1. ThCr2Si2-type ScCo2Si2, (100)-oriented surface, d_slab = 7.5 Å: DFT (PBEsol) surface energy 2.6 J/m²
2. SnSi2Ge3 (P3m1), As_Ge defect (next to 4 Si), 1 out of 12: DFT (PBEsol) (remark: doubtful: it includes the strain energy of another functional's geometry) substitution energy 0.4 eV
3. In4AlP5 (R3m): LAK (remark: doubtful: it includes the strain energy of another functional's geometry) energy of formation -0.5 eV per atom
4. YTaO4 (P2/c), (010) surface, 10.7 Å film: DFT-LDA surface energy 1.0 J/m²